Computed values

Compound, Space group, Case, Method, Remark, Result
orthorhombic Sn₂PdCdO₇(101) slab, "Cmcm, orthorhombic", -, "HSE06, as a correction to r2SCAN+rVV10", the crystal distorts in a learned potential, IP (HSE06) 7.98 eV; hybrid-functional (HSE06) electron affinity at the most stable facet 5.35 eV
tetragonal Ga₂ZnZr, "I4/mmm, tetragonal", interstitial H atom, DFT-r2SCAN, -, H–host binding energy for a single guest atom -0.25 eV; relaxation volume Ω_rel of an interstitial hydrogen atom 2.9 Å^3; change in total cell magnetisation on addition of one hydrogen atom 0.00 Bohr magnetons
tetragonal Hf₃Ge(001) slab, "P4₂/n, tetragonal", -, DFT-r2SCAN, -, specific surface energy 2.0 J/m²
triclinic Zn₁₁SiTe₈Se₄, "P1, triclinic", -, r2SCAN+rVV10, -, magnetization M 0.0 Bohr magnetons per atom
triclinic Li₅Ag₃Be₄F₁₆·4H₂O, "P1, triclinic", -, DFT-r2SCAN, -, calculated electronic band gap 3.0 eV
monoclinic Zn₁₆Cd₈Mg₈GeTe₃₁, "Cm, monoclinic", -, HSEsol, -, volume 30 Å3/atom
triclinic OsTi₈Si₁₅O₄₈, "P1, triclinic", -, r2SCANh, -, magnetization M 0.0 Bohr magnetons per atom
Re3TcGa2Al2Si4, P4mm, (001) surface, DFT-r2SCAN, may be polar, specific surface energy 1.9 J/m²
monoclinic MoK₂O₄, "C2/m, monoclinic", -, DFT-r2SCAN, -, r2SCAN electronic dielectric constant 2.65
Tl2Cu5Te5, Cmcm, -, DFT-PBEsol, -, volume 24 Å3/atom
triclinic GeSi₃₈BC₃₉As, "P1, triclinic", -, DFT-r2SCAN, -, magnetization M 0.0 Bohr magnetons per atom
trigonal CaBa₂H₆, "P-3m1, trigonal", -, r2SCAN+rVV10, -, volume 16 Å3/atom
triclinic Ti₄In₂O₉, "P-1, triclinic", -, r2SCAN+rVV10, -, heat of formation -2.8 eV per atom
Sn2Ge9Si2, P2221, -, HSEsol, -, calculated Eg (direct) 1.19 eV; calculated energy gap including spin-orbit interaction 1.14 eV; D_calc 5.05 g/cc; energy above the convex hull of competing phases 49 meV/atom
BeSi2C3, P63/mmc, -, DFT-HSE06, -, calculated Eg (direct) 2.89 eV
monoclinic AlY₂Si(10-1) slab, "P2₁/m, monoclinic", -, DFT-r2SCAN, -, work function 2.6 eV